SrNb2O6 (P21/c)
functional: derived from HSE06, and from the study of self-trapping (r²SCAN, with the carrier's self-interaction removed), with any spin-orbit correction
computed band gap, with any spin-orbit shift, less the depth of the self-trapped electron's level: 3.88 eV

O$_3$Pb$_2$ (P2$_1$/c)
functional: derived from HSE06, and from the study of self-trapping (r²SCAN, with the carrier's self-interaction removed), with any spin-orbit correction
computed band gap, with any spin-orbit shift, less the depth of the self-trapped electron's level: 1.28 eV

LiMgNbO$_4$ (P4$_3$22)
functional: derived from HSE06, and from the study of self-trapping (r²SCAN, with the carrier's self-interaction removed), with any spin-orbit correction
computed band gap, with any spin-orbit shift, less the depth of the self-trapped electron's level: 3.53 eV

O$_5$Pb$_2$Te (C2/c)
functional: derived from HSE06, and from the study of self-trapping (r²SCAN, with the carrier's self-interaction removed), with any spin-orbit correction
computed band gap, with any spin-orbit shift, less the depth of the self-trapped electron's level: 1.74 eV